According to r2SCAN, orthorhombic HfZrSi (Ima2, no. 46) has an elastic tensor component C11 of 270 GPa, an elastic tensor component C12 of 76.8 GPa, an elastic tensor component C13 of 77.0 GPa, an elastic tensor component C22 of 258 GPa, an elastic tensor component C23 of 82.4 GPa and an elastic tensor component C33 of 258 GPa.